crystal & symmetry & method & result \\
\hline
NbPd2Au & Pmmn & r2SCAN & 450 nm reflectance 54 %; 550 nm reflectance 57 %; 633 nm reflectance 57 %; 650 nm reflectance 57 % \\
YRhPt2Si2 & P-3m1 & r2SCAN & imaginary part of the interband dielectric function at 3 eV 11; imaginary part of the interband dielectric function at 5 eV 8.1 \\
Rb₆HBr₃F₂ & C2/m & r2SCAN+rVV10 & average electron effective mass 0.97 m₀ \\
Pd₈InAl₂ & C2/m & r2SCAN & C44 59.1 GPa; C55 29.4 GPa; C66 70.8 GPa; C15 -14.6 GPa; C25 10.3 GPa; C35 6.2 GPa \\